First-principles data

Task: estimate the DD-r²SCAN result for scandium substituting for aluminum in wurtzite AlN (global-minimum configuration found for each charge state) (remark: not checked against measurements).
Answer: lowest eigenvalue of the elastic dipole tensor in charge state 0 (positive for lattice expansion) 6.8 eV, P_2 (q = 0), elastic dipole tensor eigenvalue with P_1 ≤ P_2 ≤ P_3 (positive for expansion) 11.5 eV and highest principal component of the elastic dipole tensor, P_max (charge state 0, positive for expansion of the host) 11.5 eV

Q: What does RPBE//rev-vdW-DF2 give for *CH3CH(CH2)CH3 → *CH3C(CH2)CH3 + *H on theta-CuAl2(001) (Al-terminated) (remark: not checked against measurements)?
A: The reaction energy at infinite separation of the adsorbed species is 0.54 eV.

Task: estimate the harmonic transition-state theory on RPBE//rev-vdW-DF2 result for Ta(NH3)F2* → TaF2* + NH3* on TaN(10-11) (ε phase, N-term.) (remark: the barrier may be too low, as DFT didn't follow the whole path).
Answer: log10(k_f/s⁻¹) at 200 °C 7.7, log10(k_f/s⁻¹) at 300 °C 8.6, log10(k_f/s⁻¹) at 400 °C 9.2 and log₁₀(k_−1/s⁻¹), reverse step, per site with θ = 1 for each reacting adsorbate, T = 300 °C 4.1

Q: What does r²SCAN+rVV10 give for the reaction [C6H15O3Si]* + Ru(tmm)(CO)3 → [C6H15O3Si]Ru(tmm)(CO)2* + CO (Ru(tmm)(CO)3 = tricarbonyl(trimethylenemethane)ruthenium) at a full inhibitor layer of trimethoxy(propyl)silane (bound by Si(nPr)(OMe)3 → SiC6H15O3* + ½ H2; 1.9 per nm²) on Ru(0001) (clean surface) (simulation cell cross-section 1.57 nm²) (remark: not checked against measurements; the separated products may be too high)?
A: The ΔE_rxn (separated reactants → separated products) is 1.16 eV.

Q: What does HSE06//r²SCAN+rVV10 give for the reaction H2O(g) → O(surface) + H2(g) on 4H-SiC(0001), with one H on each top Si atom, after adsorbing 1.0 O per nm² (0.98 nm² cell) (remark: r2SCAN+rVV10 missed its lab check on metals; on the hexagonally stacked one of this polytype's two terraces)?
A: The mean differential reaction energy over the range from zero to this coverage is -0.71 eV.

Task: estimate the LAK + a wind-force scattering model result for the jump of one host Ru atom into a neighboring Ru vacancy in Ru2Si (space group Pnma) (2.76 Å jump with fractional vector -0.18, -0.5, -0.22, from the 4c Ru site whose nearest neighbor is Si at 2.45 Å to the 4c Ru site whose nearest neighbor is Si at 2.44 Å) (remark: the same calculation in r2SCAN missed its lab check; its sign is often wrong in transition metals).
Answer: electron-wind coefficient K = Z*_wind ρ for current along the jump (negative for a push along the electron flow) 34 micro-ohm cm

Q: What does r²SCAN-D4//ωB97X-D3(BJ) give for the reaction FSO3H(g) + e⁻ → HOSFO(g) + O⁻(g) (parent molecule: fluorosulfonic acid) (remark: not checked against measurements)?
A: The thermochemical threshold E_th(0 K) is 2.96 eV.

Task: estimate the harmonic transition-state theory on rev-vdW-DF2 result for the surface reaction SiCl3OC(CH3)(CHC(CH3)(O))(ads) → acac(ads) + SiCl3(ads) on MnP-type RhSi(011) with Si termination (lattice parameters b < a < c) (acac: acetylacetonate) (remark: this method missed its lab check on barriers; a lower, chelated state may have been missed).
Answer: log10(k_f/s⁻¹) at 200 °C -3.3, log10(k_f/s⁻¹) at 300 °C -0.4 and log10(k_f/s⁻¹) at 400 °C 1.7